{"formula": "AsN2Pu4Sb2", "sg": "C2/m", "xc": "r²SCAN", "plutonium 6d density of states at the Fermi energy per eV per plutonium atom": 0.16, "plutonium 5f density of states at the Fermi energy per eV per plutonium atom": 1.07, "antimony 5s density of states at the Fermi energy per eV per antimony atom": 0.009, "antimony 5p density of states at the Fermi energy per eV per antimony atom": 0.21, "arsenic 4s density of states at the Fermi energy per eV per arsenic atom": 0.005, "arsenic 4p density of states at the Fermi energy per eV per arsenic atom": 0.21}
{"formula": "CoCuSc", "sg": "Imma", "xc": "r²SCAN", "scandium 3d density of states at the Fermi energy per eV per scandium atom": 0.60, "cobalt 3d density of states at the Fermi energy per eV per cobalt atom": 0.37, "copper 3d density of states at the Fermi energy per eV per copper atom": 0.094}
{"formula": "Ni6ScZr5", "sg": "Immm", "xc": "r²SCAN", "scandium 3d density of states at the Fermi energy per eV per scandium atom": 0.57, "zirconium 4d density of states at the Fermi energy per eV per zirconium atom": 0.95, "nickel 3d density of states at the Fermi energy per eV per nickel atom": 0.52}
{"formula": "AlCuLu", "sg": "P-62m", "xc": "r²SCAN", "lutetium 5d density of states at the Fermi energy per eV per lutetium atom": 0.79, "lutetium 4f density of states at the Fermi energy per eV per lutetium atom": 0.004, "copper 3d density of states at the Fermi energy per eV per copper atom": 0.090, "aluminum 3p density of states at the Fermi energy per eV per aluminum atom": 0.47}
{"formula": "Ca2Pt3Zn", "sg": "R-3m", "xc": "r²SCAN", "calcium 3d density of states at the Fermi energy per eV per calcium atom": 0.17, "platinum 5d density of states at the Fermi energy per eV per platinum atom": 0.17, "zinc 3d density of states at the Fermi energy per eV per zinc atom": 0.011}
{"formula": "Ge4Pd4Y3", "sg": "Immm", "xc": "r²SCAN", "yttrium 4d density of states at the Fermi energy per eV per yttrium atom": 0.70, "palladium 4d density of states at the Fermi energy per eV per palladium atom": 0.34, "germanium 4s density of states at the Fermi energy per eV per germanium atom": 0.033, "germanium 4p density of states at the Fermi energy per eV per germanium atom": 0.48}
{"formula": "HfMg14Sn", "sg": "Amm2", "xc": "r²SCAN", "hafnium 5d density of states at the Fermi energy per eV per hafnium atom": 1.48, "tin 5s density of states at the Fermi energy per eV per tin atom": 0.030, "tin 5p density of states at the Fermi energy per eV per tin atom": 0.26}
{"formula": "MnFeSn4", "sg": "I422", "xc": "r²SCAN", "manganese 3d density of states at the Fermi energy per eV per manganese atom": 0.67, "iron 3d density of states at the Fermi energy per eV per iron atom": 0.72, "tin 5s density of states at the Fermi energy per eV per tin atom": 0.040, "tin 5p density of states at the Fermi energy per eV per tin atom": 0.27}
{"formula": "Zr3Co2Ge3", "sg": "Cmcm", "xc": "r²SCAN", "zirconium 4d density of states at the Fermi energy per eV per zirconium atom": 0.80, "cobalt 3d density of states at the Fermi energy per eV per cobalt atom": 0.81, "germanium 4s density of states at the Fermi energy per eV per germanium atom": 0.008, "germanium 4p density of states at the Fermi energy per eV per germanium atom": 0.11}
{"formula": "Ba5La3Ga4O16", "sg": "P1", "xc": "r²SCAN", "barium 5d density of states at the Fermi energy per eV per barium atom": 0.031, "lanthanum 5d density of states at the Fermi energy per eV per lanthanum atom": 0.023, "lanthanum 4f density of states at the Fermi energy per eV per lanthanum atom": 0.028, "gallium 4s density of states at the Fermi energy per eV per gallium atom": 0.001, "gallium 4p density of states at the Fermi energy per eV per gallium atom": 0.006, "oxygen 2p density of states at the Fermi energy per eV per oxygen atom": 0.70}
{"formula": "PtTe", "sg": "R-3m", "xc": "r²SCAN+rVV10", "platinum 5d density of states at the Fermi energy per eV per platinum atom": 0.27, "tellurium 5s density of states at the Fermi energy per eV per tellurium atom": 0.016, "tellurium 5p density of states at the Fermi energy per eV per tellurium atom": 0.61}
{"formula": "Pd8Se", "sg": "P-62m", "xc": "r²SCAN", "palladium 4d density of states at the Fermi energy per eV per palladium atom": 1.13, "selenium 4p density of states at the Fermi energy per eV per selenium atom": 0.35}
{"formula": "ZrTi7Ni5", "sg": "Imm2", "xc": "r²SCAN", "zirconium 4d density of states at the Fermi energy per eV per zirconium atom": 1.25, "titanium 3d density of states at the Fermi energy per eV per titanium atom": 1.30, "nickel 3d density of states at the Fermi energy per eV per nickel atom": 0.52}
{"formula": "InLa2Ni4Sb3", "sg": "P-4m2", "xc": "r²SCAN", "antimony 5p density of states at the Fermi energy per eV per antimony atom": 0.28}
{"formula": "NiPtRhTi", "sg": "Pmmm", "xc": "r²SCAN", "titanium 3d density of states at the Fermi energy per eV per titanium atom": 0.18, "nickel 3d density of states at the Fermi energy per eV per nickel atom": 0.53, "rhodium 4d density of states at the Fermi energy per eV per rhodium atom": 0.37, "platinum 5d density of states at the Fermi energy per eV per platinum atom": 0.22}
{"formula": "Rh2YZn", "sg": "P4/mmm", "xc": "r²SCAN", "yttrium 4d density of states at the Fermi energy per eV per yttrium atom": 0.29, "rhodium 4d density of states at the Fermi energy per eV per rhodium atom": 0.40, "zinc 3d density of states at the Fermi energy per eV per zinc atom": 0.005}
{"formula": "AgCa2Zn6", "sg": "Fm-3m", "xc": "r²SCAN", "calcium 3d density of states at the Fermi energy per eV per calcium atom": 0.81, "silver 4d density of states at the Fermi energy per eV per silver atom": 0.037, "zinc 3d density of states at the Fermi energy per eV per zinc atom": 0.007}
{"formula": "Ti6ZnSb", "sg": "P-6m2", "xc": "r²SCAN", "titanium 3d density of states at the Fermi energy per eV per titanium atom": 0.84, "zinc 3d density of states at the Fermi energy per eV per zinc atom": 0.012, "antimony 5s density of states at the Fermi energy per eV per antimony atom": 0.012, "antimony 5p density of states at the Fermi energy per eV per antimony atom": 0.13}
{"formula": "CrCu4Sn", "sg": "F-43m", "xc": "r²SCAN", "chromium 3d density of states at the Fermi energy per eV per chromium atom": 0.43, "copper 3d density of states at the Fermi energy per eV per copper atom": 0.067, "tin 5s density of states at the Fermi energy per eV per tin atom": 0.084, "tin 5p density of states at the Fermi energy per eV per tin atom": 0.34}
{"formula": "MgSi2Sr", "sg": "Pnma", "xc": "r²SCAN", "strontium 4d density of states at the Fermi energy per eV per strontium atom": 0.14, "silicon 3p density of states at the Fermi energy per eV per silicon atom": 0.14}
{"formula": "FeGaHfRu", "sg": "I-4m2", "xc": "r²SCAN", "hafnium 5d density of states at the Fermi energy per eV per hafnium atom": 0.092, "iron 3d density of states at the Fermi energy per eV per iron atom": 0.35, "ruthenium 4d density of states at the Fermi energy per eV per ruthenium atom": 0.15, "gallium 4s density of states at the Fermi energy per eV per gallium atom": 0.003, "gallium 4p density of states at the Fermi energy per eV per gallium atom": 0.063}
{"formula": "Ga3GeNb12", "sg": "Pmmm", "xc": "r²SCAN", "niobium 4d density of states at the Fermi energy per eV per niobium atom": 1.75, "gallium 4s density of states at the Fermi energy per eV per gallium atom": 0.046, "gallium 4p density of states at the Fermi energy per eV per gallium atom": 0.51, "germanium 4s density of states at the Fermi energy per eV per germanium atom": 0.049, "germanium 4p density of states at the Fermi energy per eV per germanium atom": 0.39}
{"formula": "Sc8Sn2Te", "sg": "C2/m", "xc": "r²SCAN", "scandium 3d density of states at the Fermi energy per eV per scandium atom": 0.75, "tin 5s density of states at the Fermi energy per eV per tin atom": 0.010, "tin 5p density of states at the Fermi energy per eV per tin atom": 0.13, "tellurium 5s density of states at the Fermi energy per eV per tellurium atom": 0.005, "tellurium 5p density of states at the Fermi energy per eV per tellurium atom": 0.074}
{"formula": "Ga3Hf3Pd2Pt", "sg": "P-6", "xc": "r²SCAN", "hafnium 5d density of states at the Fermi energy per eV per hafnium atom": 0.61, "palladium 4d density of states at the Fermi energy per eV per palladium atom": 0.14, "platinum 5d density of states at the Fermi energy per eV per platinum atom": 0.17, "gallium 4s density of states at the Fermi energy per eV per gallium atom": 0.023, "gallium 4p density of states at the Fermi energy per eV per gallium atom": 0.20}
{"formula": "Pd2SrZn2", "sg": "I4/mmm", "xc": "r²SCAN", "strontium 4d density of states at the Fermi energy per eV per strontium atom": 0.39, "palladium 4d density of states at the Fermi energy per eV per palladium atom": 0.11, "zinc 3d density of states at the Fermi energy per eV per zinc atom": 0.005}
{"formula": "Ni14RhGe", "sg": "Amm2", "xc": "r²SCAN", "nickel 3d density of states at the Fermi energy per eV per nickel atom": 1.09, "rhodium 4d density of states at the Fermi energy per eV per rhodium atom": 0.65, "germanium 4s density of states at the Fermi energy per eV per germanium atom": 0.069, "germanium 4p density of states at the Fermi energy per eV per germanium atom": 0.20}
{"formula": "AuGa2La8", "sg": "C2/m", "xc": "r²SCAN", "lanthanum 5d density of states at the Fermi energy per eV per lanthanum atom": 0.85, "lanthanum 4f density of states at the Fermi energy per eV per lanthanum atom": 0.11, "gold 5d density of states at the Fermi energy per eV per gold atom": 0.085, "gallium 4s density of states at the Fermi energy per eV per gallium atom": 0.027, "gallium 4p density of states at the Fermi energy per eV per gallium atom": 0.30}
{"formula": "AgGa4La2Pt3", "sg": "P-4m2", "xc": "r²SCAN", "lanthanum 5d density of states at the Fermi energy per eV per lanthanum atom": 0.91, "lanthanum 4f density of states at the Fermi energy per eV per lanthanum atom": 0.086, "platinum 5d density of states at the Fermi energy per eV per platinum atom": 0.29, "silver 4d density of states at the Fermi energy per eV per silver atom": 0.089, "gallium 4s density of states at the Fermi energy per eV per gallium atom": 0.048, "gallium 4p density of states at the Fermi energy per eV per gallium atom": 0.57}
{"formula": "CaPd6Ga4", "sg": "P-6m2", "xc": "r²SCAN", "calcium 3d density of states at the Fermi energy per eV per calcium atom": 0.28, "palladium 4d density of states at the Fermi energy per eV per palladium atom": 0.19, "gallium 4s density of states at the Fermi energy per eV per gallium atom": 0.059, "gallium 4p density of states at the Fermi energy per eV per gallium atom": 0.33}
{"formula": "Nb5W", "sg": "Cmmm", "xc": "r²SCAN", "niobium 4d density of states at the Fermi energy per eV per niobium atom": 1.05, "tungsten 5d density of states at the Fermi energy per eV per tungsten atom": 0.78}
{"formula": "FeNi5", "sg": "Amm2", "xc": "r²SCAN", "iron 3d density of states at the Fermi energy per eV per iron atom": 0.42, "nickel 3d density of states at the Fermi energy per eV per nickel atom": 1.07}
{"formula": "Al4AuLaSi2", "sg": "R-3m", "xc": "r²SCAN", "lanthanum 5d density of states at the Fermi energy per eV per lanthanum atom": 0.56, "lanthanum 4f density of states at the Fermi energy per eV per lanthanum atom": 0.062, "gold 5d density of states at the Fermi energy per eV per gold atom": 0.028, "aluminum 3p density of states at the Fermi energy per eV per aluminum atom": 0.13, "silicon 3p density of states at the Fermi energy per eV per silicon atom": 0.15}